[transition-state theory on optB88-vdW//r2SCAN+rVV10 (no better than guessing on published processes)] clean TiN(100) versus amorphous SiO2 with a surface OH density of 4.1 per nm², initial uptake of Mo(C6H6)2 after the inhibitor (dimethylamino)trimethylsilane (100 Pa; a layer with a one-molecule gap in each cell wherever it stays), 10 Pa precursor partial pressure (remark: r2SCAN+rVV10 missed its lab check on sticking probabilities; first steps on ideal surfaces, not a film's selectivity; one patch of a glass that a learned potential made; the slab has a lower form; this approach missed its lab check on selectivity; uptake on SiO2 is rough): log₁₀ of the uptake-rate ratio of TiN(100) to SiO2 at 150 °C = 11.1